At the r2SCAN level, Fe2Ga [#180] shows a largest atomic moment of 2.68 μB, a magnetisation of 1.55 T, a size of the spin polarisation at Fermi level of 4 % and a lead of parallel spins over the best other order of 119 meV per magnetic atom.

According to PBEsol, TiSiTe [P4/nmm] has a resistivity at 300 K of a square wire 8 nm wide, with spin-orbit coupling of 84.3 μΩ cm.

According to r2SCAN+U, Lu3BiMo2O12 [#2] has a shear modulus of 53 GPa and a Young's modulus of 138 GPa.

According to Boltzmann equation in PET-MAD, on a structure that the potential relaxed and DFT didn't, V2O5 [C2/c] (temperature: 300) has a mean lattice thermal conductivity at 300 K by the Boltzmann equation in a learned potential of 5.56 W/(m K), a lattice thermal conductivity in its best direction at 300 K by the Boltzmann equation in a learned potential of 8.06 W/(m K), a lattice thermal conductivity in its worst direction at 300 K by the Boltzmann equation in a learned potential of 3.66 W/(m K), a ratio of the best direction's lattice thermal conductivity to the worst's at 300 K by the Boltzmann equation in a learned potential of 2.20, a mean lattice thermal conductivity with one isotope of each element at 300 K by the Boltzmann equation in a learned potential of 5.56 W/(m K) and a mean width of the phonons, as a share of their frequency, at 300 K by the Boltzmann equation in a learned potential of 2.73 %. Experiment gives V2O5 (Pmmn) a thermal conductivity of 4.4 W/(m K) (298 K).

At the r2SCAN level, HfTiO(021) [#65] shows a surface energy of 1.7 J/m2.

At the a photodiode's simulation (drift-diffusion, with HSE06's gap and AMSET on r2SCAN's bands) level, indium oxyhydroxide [#31] (wavelength: 248, thickness: 2000, diameter: 50, bias: 3, gap: HSE06, bands: semilocal) shows a photodiode bandwidth of 9.30 GHz, a quantum efficiency at 248 nm of 100 %, a bandwidth-efficiency product of 9.30 GHz and a saturation current density of 571.1 A/cm².

According to r2SCAN, Mg4GaB4N [#164] has a bulk modulus of 103 GPa.

According to r2SCAN with the gap of HSE06, with independent particles, In2WO6 [#150] has a film's extinction coefficient k at 248 nm of 0.85 and a film's refractive index n at 248 nm of 3.32.